Computed values

Within rev-vdW-DF2, molybdenum(VI) oxide-II in #11 (+3% axial strain along [100] at fixed cross-section) is found to have a strain energy of 4.233 meV/atom and an axial stress under uniaxial loading (tensile positive) of 3.599 GPa.
Ag3AlGa2S6 in P31c (+0.8% uniaxial strain along [11-20]) was studied in r2SCAN meta-GGA, where its strain energy equals 0.246 meV/atom and its axial stress under uniaxial loading (tensile positive) equals 0.538 GPa.
Within PET-OMat-S+D3(BJ) (machine-learned potential), Na₂SiSe₃ in #36 (under biaxial strain of +1% in the (001) plane) is found to have a strain energy of 1.048 meV/atom and an average in-plane stress (σ_xx + σ_yy)/2 (tensile > 0) of 0.608 GPa.
ordered Sn₀.₅Ge₀.₂₅Si₀.₂₅ in #166 (under biaxial strain of -1.2% in the (11-20) plane) was studied in GGA-PBEsol (remark: doubtful), where its strain energy equals 2.473 meV/atom.
BTe3O3F15 in P63/m (-3% biaxial strain in the (0001) plane) was studied in rVV10, where its strain energy equals 5.166 meV/atom and its average in-plane stress (σ_xx + σ_yy)/2 (tensile > 0) equals -2.173 GPa.
Within HSE06 hybrid DFT, CdO in Fm-3m (+2% biaxial strain in the (110) plane, other dimensions held) is found to have a strain energy of 10.08 meV/atom and an average in-plane stress (σ_xx + σ_yy)/2 (tensile > 0) of 5.920 GPa.
Hg₃SSe₂ in #156 (-1% uniaxial deformation along [0001]) was studied in GAM, where its strain energy equals 0.604 meV/atom and its axial stress under uniaxial loading (tensile positive) equals -0.530 GPa.
Within rVV10, Ge₂H₆O₂S in #63 (-0.75% uniaxial deformation along [010]) is found to have a strain energy of 0.052 meV/atom and an axial stress under uniaxial loading (tensile positive) of -0.155 GPa.
Within PET-OMat-S+D3(BJ) (machine-learned potential), ordered Bi₂S₁.₅Te₁.₅ in #8 (under biaxial strain of -3% in the (0001) plane) is found to have a strain energy of 11.04 meV/atom and an average in-plane stress (σ_xx + σ_yy)/2 (tensile > 0) of -1.950 GPa.
Within MACE-MPA-0 (machine-learned potential), In₆NSb₂PAs₂ in #8 (under biaxial strain of -1.2% in the (001) plane) is found to have a strain energy of 1.916 meV/atom and an average in-plane stress (σ_xx + σ_yy)/2 (tensile > 0) of -0.911 GPa.
Within GGA-PBEsol, Zn₂Cd₅Se₂Te₅ in #160 (+1.6% uniaxial deformation along [0001]) is found to have a strain energy of 1.369 meV/atom and an axial stress under uniaxial loading (tensile positive) of 0.981 GPa.
Within r2SCAN-L, Hg2Be2SeTe3 in P3m1 (+1.6% biaxial strain in the (10-10) plane) is found to have a strain energy of 3.753 meV/atom and an average in-plane stress (σ_xx + σ_yy)/2 (tensile > 0) of 1.396 GPa.
Within r2SCAN+D3(BJ), C₁₈H₁₄O₂Se₂ in #2 (ε_biax = +3% in the (001) plane, all other strains zero) is found to have a strain energy of 1.726 meV/atom and an average in-plane stress (σ_xx + σ_yy)/2 (tensile > 0) of 0.745 GPa.
calcium metavanadate in #12 (under biaxial strain of +2.4% in the (001) plane) was studied in r2SCAN meta-GGA, where its strain energy equals 4.153 meV/atom and its average in-plane stress (σ_xx + σ_yy)/2 (tensile > 0) equals 2.072 GPa.
Within EAM (force field), PdTa in #129 (+1% uniaxial deformation along [100]) is found to have a strain energy of 0.292 meV/atom and an axial stress under uniaxial loading (tensile positive) of 0.572 GPa.
Within r2SCAN meta-GGA, Mn₄MoTi in #216 (under biaxial strain of -1.6% in the (001) plane) is found to have a strain energy of 4.465 meV/atom and an average in-plane stress (σ_xx + σ_yy)/2 (tensile > 0) of -3.608 GPa.